compound, system, theory, remark, C_Q(¹⁷O) [MHz]
amorphous InGaZnO₄ (a-InGaZnO₄), "O atom (bonded to 3 In and 1 Ga; 3.62 Å from the defect) at an O vacancy holding one H (charge +1; as H on metal; the missing O was bonded to 1 In, 1 Ga and 2 Zn; nearest metals Ga at 2.0 Å, Zn at 2.2 Å, Zn at 2.4 Å, In at 3.0 Å and Ga at 3.1 Å)", LAK on r2SCAN geometries, such values missed their lab check; a learned potential made the glass, -2.20